Computed values

crystal & symmetry & system & functional & remark & result \\
\hline
IrPS & P2$_{1}$3 & - & DFT-r2SCAN & - & G 139 GPa; Young's modulus 341 GPa \\
Ba$_{5}$Br$_{4}$Sn & I4/m & - & DFT-r2SCAN & - & G 12 GPa; Young's modulus 32 GPa \\
HfO$_{20}$Ta$_{6}$Te & P$\bar{4}$m2 & - & evGW0 from r2SCAN & - & evGW0 direct band gap 2.95 eV \\
Ni$_{2}$P$_{2}$Sm & I4/mmm & - & DFT-r2SCAN & - & r2SCAN electron-phonon resistivity at 300 K in the lowest-resistivity direction 12.80 μΩ·cm \\
ordered ScTa$_{0.1}$Nb$_{0.9}$O$_{4}$ & C2 & - & DFT-r2SCAN & without LO-TO splitting & maximum zone-center phonon frequency (no LO-TO splitting) 838 1/cm \\
N$_{16}$W$_{4}$Y$_{7}$Zr & P$\bar{1}$ & - & DFT-r2SCAN & - & V/N 15.2 Å³ per atom \\
CaPdSi$_{3}$ & I4mm & - & DFT-r2SCAN & - & G 39 GPa; Young's modulus 103 GPa \\
Ag2InAlTe4 & I-4 & (101) surface & DFT-r2SCAN & - & surface formation energy 0.30 J/m^2 \\
KNiO$_{2}$ & P$\bar{1}$ & temperature: 300 & DFT-HSE06 & without scattering by spins & largest principal value of the lattice thermal conductivity tensor at 300 K (HSE06, phonon BTE) 10.78 W/m·K; direction-averaged LTC in the isotopically pure limit at 300 K (phonon BTE at the HSE06 level) 5.13 W/m·K; κ$_{lat}$ (a axis, 300 K, HSE06 BTE) 2.50 W/m·K; κ$_{L}$ along b at 300 K (BTE, HSE06) 1.98 W/m·K; lattice thermal conductivity along the c axis at 300 K (BTE, HSE06) 10.78 W/m·K \\
tetragonal S$_{2}$Si & - & - & an optimally tuned hybrid & - & calculated E$_{g}$ 4.94 eV \\
CaClMnN & Pmmn & - & DFT-r2SCAN & - & net magnetic moment μ 0.00 μB per atom \\
BaN$_{2}$Zn$_{2}$ & I4$_{1}$/amd & - & DFT-r2SCAN & - & density ρ 5.37 g/cc; E$_{coh}$ per atom 3.29 eV/atom \\